DFT results

| crystal | system | method | Hirshfeld charge of the molybdenum atom [e] | spin population (Hirshfeld) of the molybdenum atom |
|---|---|---|---|---|
| gaseous Mo(PMe3)⁻ | sextet, in loosely held pieces, anion of: (trimethylphosphine)molybdenum | ωB97X-D3(BJ) | -0.84 | 4.95 |